Simulation summary

compound  space group  case  observed  functional  remark  result
BaMn2Te3  Cmcm  -  -  r2SCAN  -  magnetization M 0.0 μB per atom
La2Ni2O5  P4/mmm  -  -  r²SCAN+U  -  largest local moment 1.57 Bohr magnetons; magnetisation μ0M 0.00 T; energy of the lowest non-ferromagnetic order relative to the ferromagnetic state -58 meV per magnetic atom
EuMoO4Cl  P-1  -  -  r2SCAN  -  average volume per atom 18 A^3/atom
2H-GaP  -  -  GaP (F-43m): density 4.1 g/cm³  r2SCAN  -  D_calc 4.13 g cm⁻³; energy relative to competing phases 9 meV/atom
Lu4B2O9  P21/c  -  -  HSE06  -  average volume per atom 11 A^3/atom
CrOF  Pca21  -  -  r²SCAN+rVV10  -  largest local moment 2.29 Bohr magnetons; magnetisation μ0M 0.00 T; energy of the lowest non-ferromagnetic order relative to the ferromagnetic state -17 meV per magnetic atom
Cs2CdGe  P6_3/mmc  -  -  r2SCAN  -  magnetization M 0.0 μB per atom
CsNaO  P4/nmm  -  -  r2SCAN  -  average volume per atom 21 A^3/atom
Ta3Co3C  Fd-3m  -  -  r2SCAN  -  average volume per atom 13 A^3/atom
CsSrCl3  P2_13  -  -  r2SCAN  -  rigidity modulus 10 GPa; Young's modulus E 25 GPa
KCuO2  Cmcm  -  -  r²SCAN+rVV10  -  D_calc 3.35 g cm⁻³; energy relative to competing phases -63 meV/atom; cohesion energy 3.85 eV atom⁻¹
RhHgPb  P4/mbm  -  -  r²SCAN+rVV10  -  rigidity modulus 38 GPa; Young's modulus E 100 GPa
Ca3AsBr3  Pm-3m  -  -  r2SCAN  -  average volume per atom 30 A^3/atom
ThCr2Si2-type LaCo2Si2  I4/mmm  -  -  r2SCAN  -  largest local moment 0.76 Bohr magnetons; magnetisation μ0M 0.00 T; magnitude of the spin polarization at the Fermi level 0.0 %; energy of the lowest non-ferromagnetic order relative to the ferromagnetic state -25 meV per magnetic atom
NaNiRhAs2  I-4m2  no spin  -  r2SCAN  -  average volume per atom 17 A^3/atom
BaZnSe2  Pnma  -  -  r²SCAN+rVV10  -  calculated band-gap energy 1.9 eV
NaNiBO3  P2_13  transition: Néel  -  r²SCAN+U fit to orders  -  Weiss constant from a fit to ordered spin states -270 K
KNb(BO3)2  R-3  -  -  r²SCAN+rVV10  -  formation energy -2.7 eV atom⁻¹
Zr2Fe14Co3  R-3m  -  -  PBE  -  D_calc 7.80 g cm⁻³; energy relative to competing phases 64 meV/atom; cohesion energy 5.12 eV atom⁻¹; electronic DOS g(EF) 0.96 per eV per atom
Sc5CuAs3  P6_3/mcm  -  -  PBE  -  largest local moment 0.21 Bohr magnetons; magnetisation μ0M 0.00 T; magnitude of the spin polarization at the Fermi level 0.0 %; energy of the lowest non-ferromagnetic order relative to the ferromagnetic state 0.0 meV per magnetic atom
Na2Pd2O3  P-1  -  -  r2SCAN  -  energy relative to competing phases 37 meV/atom
NbAl3  I4/mmm  -  -  r2SCAN  -  formation energy -0.4 eV atom⁻¹
D022 TaNi3  I4/mmm  -  -  PBE  -  D_calc 11.96 g cm⁻³; energy relative to competing phases -110 meV/atom; cohesion energy 5.97 eV atom⁻¹; electronic DOS g(EF) 0.39 per eV per atom
Tb2MgS4  C2/m  -  -  HSE06  4f levels left out  calculated smallest direct gap 3.18 eV